* Fd-3m HfMo2(100) on Fm-3m Cu(100): r2SCAN+rVV10 work per unit area to separate the interface into two free surfaces 3.56 J/m2, shortest distance across the interface 2.45 angstrom, ΔΦ (HfMo2 relative to Cu) -0.838 eV
* cubic NaBr(100) on a trigonal TiS2(0001) substrate: r2SCAN+rVV10 work per unit area to separate the interface into two free surfaces 0.238 J/m2, shortest distance across the interface 3.51 angstrom, interfacial dipole -0.104 eV
* Fm-3m SrO(100) on P42/nmc HfO2(101), fit 4: r2SCAN+rVV10 work per unit area to separate the interface into two free surfaces 0.938 J/m2, shortest distance across the interface 1.93 angstrom, interfacial dipole -1.43 eV
* Im-3m Ta(110) on Cm InGa3N4(010) [wurtzite (11-20)]: r2SCAN+rVV10 (remark: this method failed a lab check: work of separation) work per unit area to separate the interface into two free surfaces 3.35 J/m2
* R-3m Bi(0001) on Cmcm LaRh(010): r2SCAN+rVV10 work per unit area to separate the interface into two free surfaces 1.55 J/m2, shortest distance across the interface 2.78 angstrom, ΔΦ (Bi relative to LaRh) 1.48 eV
* Pm-3m LaAlO3(110) on Cmc21 Si2N2O(110): r2SCAN+rVV10 work per unit area to separate the interface into two free surfaces 2.01 J/m2, shortest distance across the interface 1.65 angstrom, interfacial dipole -0.880 eV
* I4/mmm WSi2(001) on Fm-3m CoSi2(111): r2SCAN+rVV10 work per unit area to separate the interface into two free surfaces 3.36 J/m2, shortest distance across the interface 2.30 angstrom, ΔΦ (WSi2 relative to CoSi2) -0.600 eV
* P63/mmc SrCuAs(10-10) on P4/nmm PrOI(001): r2SCAN+rVV10 work per unit area to separate the interface into two free surfaces 0.373 J/m2, shortest distance across the interface 2.79 angstrom, interfacial dipole 0.585 eV
* trigonal BaMg2As2(0001) on a cubic CdTe(111)B substrate: r2SCAN+rVV10 work per unit area to separate the interface into two free surfaces 0.969 J/m2, shortest distance across the interface 2.77 angstrom, interfacial dipole -0.722 eV
* Fm-3m Ag(100) on P21/c Bi2O3(010): r2SCAN+rVV10 (remark: this method failed a lab check: work of separation) work per unit area to separate the interface into two free surfaces 0.610 J/m2
* cubic Li(100) on an orthorhombic HfGe2(010) substrate, lattice match 2: r2SCAN+rVV10 work per unit area to separate the interface into two free surfaces 2.41 J/m2, shortest distance across the interface 2.62 angstrom, ΔΦ (Li relative to HfGe2) -2.15 eV
* Ag(001) on TaC(001) (rock salt structure): r2SCAN+rVV10 reversible work per unit area to separate the interface into two free surfaces 1.68 J/m2, effective work of adhesion min(W_sep, 2γ_metal) 1.68 J/m2, Young's contact angle 72.8 degrees, interfacial distance 2.46 angstrom